{"compound": "hexagonal titanium silicon carbide", "space_group": "P6_3/mmc, hexagonal", "system": "H trapped at a vacancy of Ti, the lowest of the inequivalent Ti sites, H next to 3 Ti, one Si atom moved from its own site to a site of Ti", "method": "r²SCAN+rVV10 on rescaled r²SCAN geometries", "remark": "not checked against measurements; the lone vacancy reconstructs, with one Si atom moved from its own site to a site of Ti", "E_b of interstitial H to the vacancy (no ZPE, E_b > 0 for attraction) [eV]": 1.35, "energy released when the vacancy captures an interstitial H atom (positive if exothermic, with r²SCAN zero-point correction) [eV]": 1.28}
{"compound": "hexagonal Ta5N6", "space_group": "P6_3/mcm, hexagonal", "system": "H trapped at a vacancy of Ta, the lowest of the inequivalent Ta sites, H next to 1 N", "method": "RPBE on rescaled r²SCAN geometries", "remark": "not checked against measurements; the real crystal is probably full of vacancies, unlike this ideal one; a site further from the vacancy may bind it more", "E_b of interstitial H to the vacancy (no ZPE, E_b > 0 for attraction) [eV]": 0.27, "energy released when the vacancy captures an interstitial H atom (positive if exothermic, with r²SCAN zero-point correction) [eV]": 0.31}